Calculated properties

When Bi4As2S3 (P-3m1) is calculated with r2SCAN+rVV10 shifted to the HSE06 gap, the refractive index at long wavelengths is 5.23, the electronic permittivity is 27.4, the refractive index at 589 nm is 7.57, the birefringence at long wavelengths is 0.502, the birefringence at 589 nm is 0.326 and the onset of direct absorption at 1 per μm is 1.17 eV. We ran r2SCAN+rVV10 shifted to the HSE06 gap on TaTl2SCl5 (I4mm) and found that its refractive index at long wavelengths is 2.18, its electronic permittivity is 4.77, its refractive index at 589 nm is 2.29, its birefringence at long wavelengths is 0.097, its birefringence at 589 nm is 0.134 and its Abbe number is 15. We ran r2SCAN shifted to the HSE06 gap on cupric tungstate (CuWO4) (P-1) and found that its refractive index at long wavelengths is 2.01, its electronic permittivity is 4.03, its refractive index at 589 nm is 2.06, its birefringence at long wavelengths is 0.152, its birefringence at 589 nm is 0.178 and its Abbe number is 24. When IrCuCdH6 (C2) is calculated with r2SCAN shifted to the HSE06 gap, the refractive index at long wavelengths is 2.43, the electronic permittivity is 5.92, the refractive index at 589 nm is 2.61, the birefringence at long wavelengths is 0.104, the birefringence at 589 nm is 0.130 and the onset of direct absorption at 1 per μm is 2.96 eV.